Simulation summary

one In atom on an ideal, vacancy-free hexagonal bilayer SiO2 film (free-standing) (at the saddle point for penetration through the sheet) was studied in r2SCAN+rVV10, where its distance of the atom from the monolayer mid-plane equals 1.43 Å, its Bader charge of In equals 0.15 e, its Hirshfeld spin moment of In equals 0.61 Bohr magnetons, its total spin moment of the cell equals 1 Bohr magnetons, its d_min(In–O) equals 2.78 Å and its d_min(In–Si) equals 3.10 Å.
Within LAK on r2SCAN geometries, an O atom (bonded to 3 In and 1 Zn; 3.30 Å from the defect) at an O vacancy (charge 0; the missing O was bonded to 2 In and 2 Zn; nearest metals Zn at 1.6 Å, In at 2.0 Å, Zn at 2.1 Å, In at 2.3 Å and Zn at 3.4 Å) in a-In-Zn-O (cation ratio In:Zn = 1:1) (remark: such values missed their lab check; a learned potential made the glass; it may ionize in a larger cell) is found to have a ¹⁷O quadrupolar coupling constant C_Q of -1.71 MHz.
Si lattice sites left vacant at random in Si2Ti (Cmcm) (6.1 defects per 100 lattice sites, i.e. 9% of the Si sublattice) was studied in r2SCAN on PBEsol geometries, where its DOS at E_F equals 0.37 states/(eV atom).
the gas-phase fragmentation of Rh(O2CH) into atomic rhodium and O2CH was studied in CCSD(T)//ωB97X-D3(BJ) (remark: not checked against measurements; a ground state's spin is unsure; an atom's spin-orbit lowering may be too small), where its 0 K bond dissociation energy equals 3.83 eV.
The Shockley partial of 30° character in C (Fd-3m) (Burgers vector 1/6⟨112⟩, line along ⟨110⟩, glide plane (111), core structure: shuffle set, without the glide set's core column, dipole array with cores 12 Å apart) was studied in dielectric-dependent r2SCAN hybrid on r2SCAN geometries (remark: the same calculation in r2SCAN missed its lab check), where its ΔE_core per unit dislocation length, referenced to the core configuration most stable in r2SCAN equals 1.268 eV/Å.
Within r2SCAN meta-GGA, wurtzite Al0.67Sc0.33N containing 12.5 at.% yttrium relative to total cations (unstressed single-domain crystal, disorder represented by a single Al26Sc16Y6N48 quasirandom cell) (remark: not checked against measurements) is found to have a piezoelectric stress coefficient e33 of 2.70 C m⁻², a piezoelectric stress coefficient e31 of -0.76 C m⁻², a piezoelectric stress coefficient e15 of -0.23 C m⁻² and an e31,f piezoelectric coefficient of a substrate-clamped film of -2.63 C m⁻².
sodium in place of an tungsten atom in amorphous WN (site average) was studied in r2SCAN meta-GGA (remark: not checked against measurements; a learned potential made the glass; only 2 sites gave a value; sites were chosen for an easy hop of the host's atom), where its solute–vacancy binding energy for an adjacent W vacancy (positive = attraction) equals -0.07 eV.
Within rev-vdW-DF2, bond scission in adsorbed SiHCl yielding SiCl* + H* on the Ni/Si termination of NiSi(010) (Miller indices for b < a < c) (remark: this method missed its lab check; the saddle has no imaginary mode on a rigid slab) is found to have an activation barrier relative to the adsorbed reactant of 0.27 eV.
Within r2SCAN meta-GGA, hydrogen interstitial (H_i) in amorphous In-Ga oxide with In:Ga = 3:1 (remark: a learned potential made the glass; not checked against measurements; in r2SCAN it would probably ionise first at some sites) is found to have a standard deviation over sites of the lowest single-hop migration barrier for H moving between metal atoms, charge state -1 of 0.31 eV.
the gas-phase dissociation Al(NMe2)2⁺ → Al(NMe2) + NMe2⁺ was studied in ωB97M-V//ωB97X-D3(BJ) (remark: not checked against measurements; a ground state's spin is unsure; the ion is taken intact, though it has a lower isomer), where its dissociation energy D_0 equals 4.48 eV.
dissociative ionization of gaseous YO(OH) by electron impact to give YO + OH⁺ + 2 e⁻ was studied in PBE0-D3(BJ)//ωB97X-D3(BJ) (remark: not checked against measurements), where its reaction threshold energy from thermochemistry at 0 K equals 17.41 eV.
N on O's site near the interface of amorphous Al2O3 on amorphous InGaZnO4 (0.2 Å into the amorphous InGaZnO4 from interface 1) was studied in r2SCAN meta-GGA (remark: one site in one model; the glass itself may hold the carrier; includes a wider rearrangement of the stack; the same calculation in HSE06 missed its lab check), where its (+4/+2) charge transition level above the a-InGaZnO4 VBM equals 0.92 eV, its (+2/0) charge transition level above the a-InGaZnO4 VBM equals 1.31 eV and its (+2/-1) charge transition level above the a-InGaZnO4 VBM equals 1.33 eV.
the reaction Co(acac)3* → Co(CH3C(O)CHC(CH2)O)(acac)2* + H* on Co/Si-terminated CoSi(100) (acac: acetylacetonate) was studied in RPBE//rev-vdW-DF2 (remark: this method puts whole depositions too far uphill), where its Δ_rE for separately adsorbed species equals -0.15 eV.
Within HSE06 on r2SCAN geometries, an O atom (bonded to 2 In, 1 Ga and 1 Zn; 3.11 Å from the defect) at an O vacancy (charge +2; the missing O was bonded to 2 In and 1 Zn; nearest metals In at 2.5 Å, In at 2.5 Å, Zn at 2.6 Å, Ga at 2.7 Å and Ga at 3.4 Å) in a-In–Ga–Zn–O with cation ratio In:Ga:Zn = 2:1:1 (remark: such values missed their lab check; a learned potential made the glass; the sign means little, as η is near 1) is found to have a ¹⁷O quadrupolar coupling constant C_Q of -2.15 MHz.
Within r2SCAN meta-GGA, diffusion of interstitial N in HfO4Zr (Pc) (an ordered alloy, path: the lowest for long-range travel along one line, charge -3) (remark: a rival form or path lies close; not checked against measurements) is found to have a lowest principal component of the activation elastic dipole tensor, transition state minus the orientation average of the ground state (positive if the crystal expands) of -10.2 eV, an intermediate principal value of the saddle-point elastic dipole tensor relative to the orientation-averaged ground state (positive = expansive) of -7.5 eV and a largest principal value of the saddle-point elastic dipole tensor relative to the orientationally averaged ground-state dipole tensor (positive for lattice expansion) of 5.1 eV.
Within r2SCAN meta-GGA, an interstitial Hf atom in alpha-quartz O2Si (in the lowest-lying minimum on its diffusion path) (remark: depends on the cell's size; a rival form or path lies close; not checked against measurements) is found to have a minimum principal component of the elastic dipole tensor, charge state +4, Fermi level at the valence band maximum (positive for expansion) of -11.4 eV, a second-largest principal value of the elastic dipole tensor P_ij at q = +4 with the Fermi level at the valence band edge (positive sign for expansion) of -2.6 eV and a highest principal component of the elastic dipole tensor, P_max (charge state +4, Fermi level at the valence band maximum, positive for expansion of the host) of 0.6 eV.
Within transition-state theory with Eckart tunneling on ωB97M-V//ωB97X-D3(BJ), the formation of WH(BH2O)F4 from WOF4 and BH3 via gas-phase addition (remark: not checked against measurements; overstated, as the saddle lies below the reactants; may be far slower at low pressure) is found to have a log₁₀ reaction probability per collision (100 °C, high-pressure limit) of -4.2, a log₁₀ reaction probability per collision (200 °C, high-pressure limit) of -4.1, a log₁₀ reaction probability per collision (300 °C, high-pressure limit) of -4.1 and a log₁₀ reaction probability per collision (400 °C, high-pressure limit) of -4.0.
Within rev-vdW-DF2//r2SCAN+rVV10, the removal of one surface atom as SiF(g) on Si(111), H-capped at every top Si atom, with F in place of 7.8 H per nm² (1.15 nm² surface cell) (remark: not checked against measurements; an upper bound) is found to have a removal energy at the easiest site found, with any ligands taken from the surface of 5.43 eV.
Within BEEF-vdW on rescaled rev-vdW-DF2 geometries, substitutional C (Si site, 1.4 Å deep) in Si-terminated RhSi(011) (MnP prototype) (b < a < c setting, C relaxes off-site) (remark: the same calculation in rev-vdW-DF2 missed its lab check on pure metals) is found to have a ΔE_f(C_Si) vs. CH4(g) − 2 H2(g) and solid Si of 4.65 eV and a segregation energy E_seg with respect to the same type of site at a depth of 4.2 Å (negative if this site is favoured) of -0.40 eV.
Within r2SCAN+rVV10, non-polar orthorhombic (Pbcn) Hf0.5Zr0.5O2 with Ti on 6.25% of the cation sites (clamped to the polar phase's (001) plane at -1% biaxial strain, in its own lowest orientation, one quasi-random Hf15Zr15Ti2O64 cell) (remark: not checked against measurements) is found to have a shortest pseudocubic lattice parameter of 4.968 Å, a second-longest pseudocubic lattice parameter of 5.190 Å and a max(a_pc, b_pc, c_pc) of 5.630 Å.
PTi2 (P-62m) (cell and coordinates from the r²SCAN meta-GGA) was studied in DFT (PBEsol), where its Fermi velocity averaged over the Fermi surface equals 1.99 ×10⁵ m/s.
Within r2SCAN+rVV10, a metal-ferroelectric-metal stack of (001)-oriented P4mm BaTiO3 and Pt(001) electrodes at zero bias (21 cation planes thick, ending in BaO, fcc Pt strained to fit the film, abrupt single-domain model, planes counted from the interface that the polarization points away from) (remark: not checked against measurements) is found to have an average cation charge from Bader analysis in cation layer 13 of 1.56 e, an average cation charge from Bader analysis in cation layer 14 of 2.28 e, an average cation charge from Bader analysis in cation layer 15 of 1.56 e, an average cation charge from Bader analysis in cation layer 16 of 2.28 e, an average cation charge from Bader analysis in cation layer 17 of 1.56 e and an average cation charge from Bader analysis in cation layer 18 of 2.28 e.
Within r2SCAN-D4//ωB97X-D3(BJ), the gas-phase dissociative ionization e⁻ + Sn(OtBu)3 → Sn(OtBu)2⁺ + OtBu + 2 e⁻ (remark: not checked against measurements) is found to have a reaction threshold energy from thermochemistry at 0 K of 9.71 eV.
The reaction [C4H9O3P]H* + RuO4 → [C4H9O3P]ORuO2(OH)* at a full inhibitor layer of butylphosphonic acid (bound by BuPO3H2 → PC4H10O3* + ½ H2; 5.4 per nm²) on bare Cu(111) (1.48 nm² cell, gas at 10 Pa) was studied in transition-state theory on rev-vdW-DF2//r2SCAN+rVV10 (remark: not checked against measurements; the adsorbed precursor is ionized, so this holds only at about one per cell; with estimated vibrations), where its E_a(from adsorbed state, 250 °C) in the Arrhenius rate law equals 0.94 eV and its log10(k/s⁻¹) from the adsorbed state at 250 °C equals 2.5.
A C atom (bonded to 3 H and C) of intact adsorbed butanal on OH-terminated m-HfO2(-111) (terminal OH: 2.3 nm⁻², bridging OH: 2.3 nm⁻²) (adsorbate coverage of 0.76 per nm²) was studied in r2SCAN ΔSCF on r2SCAN+rVV10 geometries (remark: not checked against measurements; a bond of the surface opens), where its core-level C 1s binding-energy shift (relative to C bonded to 3 H and C in gaseous butanal) equals -1.04 eV, its initial-state part of the C 1s shift (relative to C bonded to 3 H and C in gaseous butanal) equals -0.17 eV and its final-state (screening) part of the C 1s shift (relative to C bonded to 3 H and C in gaseous butanal) equals -0.87 eV.
the I2 stacking fault on (0001) in a random wurtzite Al0.667Sc0.333N alloy (no solute redistribution) was studied in PBEsol on r2SCAN geometries (remark: the same calculation in r2SCAN missed its lab check; a relaxation didn't converge), where its stacking-fault energy γ_SF equals 504 mJ/m².
F_O in amorphous In-Zn oxide (In:Zn = 1:2) (O site originally coordinated by three Zn at 1.92, 1.99 and 2.08 Å and one In at 2.10 Å) was studied in HSE06 (relaxed in HSE06) (remark: a learned potential made the glass; not checked against measurements; one site in one model; a lower form of another sort isn't counted), where its energy change on filling the oxygen vacancy from ½F2 (charge 0 before and +1 after, Fermi level at the conduction band edge, negative if favourable) equals -3.60 eV and its energy change on filling the oxygen vacancy from ½F2 (charge +2 before and +1 after, Fermi level at the conduction band edge, negative if favourable) equals -3.37 eV.
Within r2SCAN meta-GGA, Zr substituting for Ni at the Σ5 (310)[001] symmetric tilt grain boundary in CsCl-type NiAl (substituting for Ni 0.7 Å from the boundary plane, one solute atom per 0.78 nm²) (remark: not checked against measurements) is found to have a solute segregation energy, referenced to a substitutional site in bulk NiAl (negative values favour segregation) of -2.49 eV.
Within ωB97X-D3(BJ), the gas-phase protolysis MoOCl3 + CH3OH → MoO(CH3O)Cl2 + HCl is found to have a Mo-O bond length in the first product (bond formed by the reaction) of 1.84 Å, a Mayer bond order between the newly bonded Mo and O atoms in the first product of 1.02, a Hirshfeld atomic charge of molybdenum in product 1 of 0.81 e, an interatomic distance R(H-Cl) of the newly created bond in the second product of 1.28 Å and a H–Cl Mayer bond order in the second product (new bond) of 0.99.
Within r2SCAN meta-GGA, an unsupported (110) film with a thickness of 1.09 nm, made of Ir (Fm-3m) (slab of 8 atomic layers, ordered Cl adlayer (9.5 atoms/nm²) on the top surface, 300 K, transport along [001]) (remark: not checked against measurements; magnetic here, unlike the bulk, perhaps spuriously; functionals differ widely on its moments; the adsorbed atoms are so close that they probably repel and overlap) is found to have a ballistic conductance per unit width G/W of 13.7 G₀/nm, a Sharvin conductance per unit area of 0.976 ×10¹⁵ S/m², a (G_bal/A)/(G_bal/A)_bulk of 0.483, a relative conductivity σ/σ_bulk (constant-τ approximation, same τ for both) of 0.240 and a percentage of ballistic conductance carried by majority-spin electrons of 53 %.
an intermediate of the gas-phase reaction Al(CH3CH(CH3)O)(CH3)2 + Si(OH)3(Si(OH)3) → Al(Si(OH)3)(CH3)2 + Si(OH)3(OCH(CH3)2) (singlet, whose only reacting bonds are the old Al-O and the new Si-O; second reactant: a molecular model of an oxygen vacancy, which is an Si-Si bond; surface modeled: silica) was studied in ωB97X-D3(BJ), where its Al–O distance (bond broken in the reaction) equals 1.92 Å, its Al–O Mayer BO (bond cleaved in the reaction) equals 0.51, its internuclear distance R(Si-Si) of the bond that undergoes scission equals 3.65 Å, its Mayer bond order of the Si-Si bond cleaved in the reaction equals 0.00, its Al–Si separation for the bond created by the reaction equals 3.35 Å and its Mayer bond order of the new Al–Si bond made by the reaction equals 0.02.
Within r2SCAN+rVV10, K adatom on free-standing single-layer hexagonal BN with a four-atom vacancy (one N plus its three nearest neighbours) and 6 O-substituted rim atoms (remark: not checked against measurements; leaving the opening costs more) is found to have a cross-layer diffusion barrier starting at the landing site of 0.17 eV.